First-principles data

[r2SCAN+rVV10] wurtzite Al0.67Sc0.33N(0001) film sandwiched between two Pt(111) electrodes under short-circuit boundary conditions, 8 cation planes thick, ordered alloy with zigzag chains of the rarer cation, fcc Pt strained to fit the film, abrupt single-domain model, polarized from bottom to top, with one added N atom in the top electrode, one per 55 Å², neutral cell, planes counted from the interface that the polarization points away from (remark: not checked against measurements): mean Bader charge per cation in cation plane 7 = 2.23 e, mean Bader charge per cation in cation plane 8 = 2.19 e